First-principles data

HSE gives Ac₄PdO₇ (#12) a computed E_gap of 1.94 eV.
HSE predicts that La₃NbN₄ (#31) has a computed E_gap of 0.00 eV.